* (Na, Ta) co-substituted perovskite SrTiO$_3$ (2 Na on Sr sites and 2 Ta on Ti sites per 8 formula units), solid solution modeled by a single SQS, zero applied stress, Cm space group, a ≤ b ≤ c in pseudocubic notation: r2SCAN+rVV10 (remark: not checked against measurements; omits the quantum motion that keeps real SrTiO3 non-polar; includes local shifts around the defects) mean polar displacement of Ti along a 0.086 Å, mean polar displacement of Ti along b 0.062 Å, mean polar displacement of Ti along c 0.062 Å
* Gd-substituted CaTiO$_3$ perovskite (2 Gd replacing Ca, 1 Ca vacancy, 8-f.u. cell), cell relaxed to zero stress, most favorable configuration found, in space group Pm, pseudocubic coordinate system with a ≤ b ≤ c: LDA (remark: not checked against measurements; the perovskite cell's tilts and polarity may come from its cation order; includes local shifts around the defects) mean polar displacement of Ti along a 0.000 Å, mean polar displacement of Ti along b 0.026 Å, mean polar displacement of Ti along c 0.074 Å
* perovskite BaTiO3 with 1 Mg for Ti and 2 Nb for Ti in 8 formula units, lowest arrangement found, stress-free, space group Cm, pseudocubic axes a ≤ b ≤ c: LDA (remark: not checked against measurements; includes local shifts around the defects) mean polar displacement of Ti along a 0.077 Å, mean polar displacement of Ti along b 0.077 Å, mean polar displacement of Ti along c 0.056 Å
* (Na, F) co-substituted perovskite BaTiO$_3$ (1 Na on Ba sites and 1 F on O sites per 8 formula units), stress-free P1 cell, most stable ordering found, pseudocubic frame with a ≤ b ≤ c: r2SCAN+rVV10 (remark: not checked against measurements; functionals give different space groups; includes local shifts around the defects) mean polar displacement of Ti along a 0.008 Å, mean polar displacement of Ti along b 0.116 Å, mean polar displacement of Ti along c 0.116 Å
* Zn/Nb-substituted CaTiO$_3$ in the perovskite structure (1 Ti-site Zn and 2 Ti-site Nb per 8 f.u.), stress-free P1 cell, most stable ordering found, pseudocubic frame with a ≤ b ≤ c: r2SCAN+rVV10 (remark: not checked against measurements; includes local shifts around the defects) mean polar displacement of Ti along a 0.024 Å, mean polar displacement of Ti along b 0.008 Å, mean polar displacement of Ti along c 0.045 Å
* anatase TiO2 with 1 B for Ti and 1 F for O in 16 formula units, lowest arrangement found, stress-free, space group P1, the ideal anatase cell's axes a ≤ b: PBEsol (remark: not checked against measurements; includes local shifts around the defects) mean polar displacement of Ti along a 0.006 Å, mean polar displacement of Ti along b 0.006 Å, mean polar displacement of Ti along c 0.017 Å